| crystal | space group | method | result |
|---|---|---|---|
| ScFe2Pt9 | P4/mmm | r2SCAN meta-GGA | elastic stiffness constant C11 332 GPa; elastic stiffness constant C12 187 GPa; elastic stiffness constant C13 195 GPa; elastic stiffness constant C33 328 GPa; elastic stiffness constant C44 123 GPa; elastic stiffness constant C66 112 GPa |
| ThAu2In | Fm-3m | r2SCAN meta-GGA | theoretical band gap with SOC 0.00 eV |
| RaReF6 | R-3m | r2SCAN shifted to the HSE06 gap | direct absorption onset at α = 1 μm⁻¹ 6.00 eV; theoretical E_onset − Eg 1.92 eV; direct absorption onset at α = 10 μm⁻¹ 7.79 eV; absorption coefficient at 589 nm from direct transitions 0.00 per μm; η_max of an ideal 0.5 μm thick solar cell (direct transitions only) 0.0 % |
| SrRhO3 | Cmcm | r2SCAN meta-GGA | mean Bader basin volume V_Bader of Sr 14.5 Å³; mean Bader basin volume V_Bader of Rh 11.2 Å³; mean Bader basin volume V_Bader of O 11.6 Å³ |